Computed values

Neutral antisite Sb on the Te sublattice (3-fold site) in rhombohedral SnSb2S2Te2 (space group R3m) (28-atom host supercell, chemical potentials taken from the elemental phases) was studied in PET-MAD-S 1.6 (machine-learned potential) (remark: doubtful: it includes the strain energy of another functional's geometry), where its E_f equals 0.1 eV.
A neutral native Ga interstitial in rhombohedral ordered Ga0.75Al0.25As (space group R3m) (32-atom host supercell, chemical potentials taken from the elemental phases) was studied in DFT (PBE) (remark: doubtful: it includes the strain energy of another functional's geometry), where its E_f equals 2.8 eV.